DFT results

## o-phase Hf0.5Zr0.5O2 MIM stack (TiN(111) electrodes, O excess of 5.6 atoms nm⁻²), Ti atom (bonded to 5 N at 2.04 to 2.14 Å; 2.2 Å from the defect's centre; 2.3 Å into the electrode from the electrode's outer plane that the polarization points towards) at an N vacancy (3.5 Å into the electrode from the electrode's outer plane that the polarization points towards) in a stack
r2SCAN results
remark: one small model of the interface; the oxide has a head-to-head domain wall
ground-state Bader charge of Ti: 1.56 e

## clean TiN(100) surface, surface Ti atom (bonded to 5 N, and to I of the adsorbate; level with the adsorbate-free surface's top heavy atom) beside reacted HI (split into I (on Ti) and H (on Ti)), areal coverage of 0.86 per square nanometer
r2SCAN on r2SCAN+rVV10 geometries results
remark: other products may be lower
ground-state Bader charge of Ti: 1.86 e
Bader atomic charge q(Ti) in the core-hole final state, hole charge counted: 1.48 e